YLiPo2 in R-3m, no. 166 by HSE06 => computed largest gap near EF 1.410 eV, computed ε(lowest unoccupied) − ε(highest occupied) 1.410 eV
MgGeP2 in I-42d, no. 122, substitutional silver impurity at the germanium site, 12.5% Ag-doped by HSE06 (remark: doubtful: the run may have ended in a false, metastable or unconverged electronic or spin state) => computed largest gap near EF 1.593 eV, computed ε(lowest unoccupied) − ε(highest occupied) 0.000 eV, net μ_spin per cell 0.999 Bohr magnetons, maximum spin magnetic moment on a single atom 0.109 Bohr magnetons; vs experimental value: undoped MgGeP2 (sphalerite, F-43m): band gap = 2.0 eV
vacancy-ordered double perovskite PtRb2Cl6, substitutional cesium impurity at the rubidium site, 1 in every 8 substituted by evGW0@r²SCAN => computed largest gap near EF 4.848 eV, computed ε(lowest unoccupied) − ε(highest occupied) 4.848 eV
FeAlF6 in R-3 by PBEsol => computed largest gap near EF 1.762 eV, computed ε(lowest unoccupied) − ε(highest occupied) 1.762 eV